- Rh2Cr (I4/mmm, tetragonal): HSE12s (remark: without LO-TO splitting) top optical phonon 305 cm⁻¹